Task: estimate the the Bethe-Salpeter equation for an X-ray absorption spectrum (on r2SCAN's bands) result for orthorhombic InVO$_{4}$.
Answer: O K-edge XANES first-peak cross section (BSE) 2.61 Mb

Task: estimate the r²SCAN result for Ta$_{9}$W in #166.
Answer: E$_{form}$ -0.02 eV/atom

Q: What does r²SCAN give for Li$_{4}$PdAu$_{3}$ in #229?
A: The magnetization M is 0.00 μB per atom.

Task: estimate the r²SCAN result for the (001) face of Ta$_{3}$O$_{6}$N in #8.
Answer: surface formation energy 0.79 J m⁻²

Task: estimate the Meep, on r2SCAN with the gap of HSE06 result for CdZn$_{2}$TeBr$_{4}$ in #119.
Answer: wire-grid polarisation extinction ratio for 193 nm light 44.3 dB and WGP transmittance at 193 nm 28 %

Q: What does phonons at Γ and the response to a field (r2SCAN) give for Ag2SiTe3 in Cc (temperature: 600, bands: hse06, carriers: electrons, doping: 19)?
A: The total (electronic + ionic) dielectric constant passed to AMSET is 13.1 and the effective energy of the polar optical phonons is 17 meV.

Experiment gives BaBi2O6 (P-31m) an optical gap of 2.6 eV (diffuse reflectance) and an optical gap of 1.93 eV (diffuse reflectance).
Q: What does HSE give for BaBi$_{2}$O$_{6}$ in #162?
A: The theoretical min. direct gap is 2.88 eV and the theoretical SOC-corrected band gap is 2.87 eV.

Task: estimate the Boltzmann equation in the hybrid HSE06 result for Be$_{2}$Nb$_{2}$O$_{7}$ in #2 (temperature: 300).
Answer: average lattice thermal conductivity at room temperature from the Boltzmann transport equation (HSE06) 9.90 W m⁻¹ K⁻¹, HSE06-BTE phonon thermal conductivity at room temperature, minimised over all directions 8.79 W m⁻¹ K⁻¹, ratio of largest to smallest principal lattice thermal conductivity at room temperature from the phonon Boltzmann equation at the HSE06 level 1.27, average fractional linewidth Γ/ω at room temperature from the HSE06 phonon BTE 2.28 % and HSE06 BTE fraction of phonon thermal conductivity arising from intermode tunneling at room temperature 5.04 %

Q: What does HSE06+D3 give for Cd2Sn2Sb3As in C2?
A: The theoretical min. direct gap is 0.35 eV, the theoretical SOC-corrected band gap is 0.16 eV, the D$_{calc}$ is 5.95 g/cm³ and the energy relative to competing phases is 36 meV per atom.

Task: estimate the r²SCAN result for PbAs$_{2}$O$_{6}$ in #193 (temperature: 300).
Answer: c-axis κ$_{lat}$ at room temperature from first-principles Boltzmann transport (r²SCAN) 4.16 W m⁻¹ K⁻¹

Task: estimate the r2SCAN+rVV10 result for Cu$_{3}$Cd$_{6}$In$_{3}$Sn$_{2}$S$_{14}$ in #1.
Answer: E$_{form}$ -0.65 eV/atom

Q: What does r²SCAN give for ScTi$_{4}$Ni$_{4}$CuGe$_{5}$ in #82 (temperature: 300)?
A: The κ$_{L}$ along the highest-κ direction at room temperature (r2SCAN, BTE) is 16.44 W m⁻¹ K⁻¹, the r2SCAN-BTE orientationally averaged lattice thermal conductivity at room temperature in the isotopically pure limit is 16.63 W m⁻¹ K⁻¹, the four-phonon contribution to the total scattering rate of heat-carrying phonons at room temperature (BTE, r2SCAN) is 3.0 %, the cutoff MFP giving half of the total lattice thermal conductivity at room temperature by the BTE with the r2SCAN meta-GGA is 63.5 nm, the r2SCAN phonon thermal conductivity in the a direction at room temperature from Boltzmann transport theory is 15.20 W m⁻¹ K⁻¹ and the b-axis κ$_{l}$ at room temperature obtained by solving the BTE with the r²SCAN functional is 15.20 W m⁻¹ K⁻¹.

Q: What does HSE give for In$_{4}$S$_{3}$ in #10?
A: The theoretical min. direct gap is 1.41 eV.

Task: estimate the r2SCAN, from the optical spectrum result for Na4Li8Sn3Sb in I4/mmm.
Answer: ħω_p (Drude) 3.20 eV

Task: estimate the r²SCAN result for Sc$_{2}$InN in #194.
Answer: phonon-limited resistivity at room temperature along the most conductive direction (r2SCAN) 15.89 micro-ohm cm, ratio of the largest to the smallest principal resistivity calculated with r2SCAN 4.97, Ziman resistivity ρ$_{e}$-ph at T = 77 K (r²SCAN) 2.80 micro-ohm cm, r2SCAN phonon-limited TCR at room temperature 0.396 % per K, Drude relaxation time at room temperature (r2SCAN) 12.1 fs and ħω_p (r²SCAN) 4.32 eV

Q: What does HSE give for Hg$_{8}$Mo$_{3}$O$_{13}$ in #2?
A: The theoretical bandgap is 2.12 eV.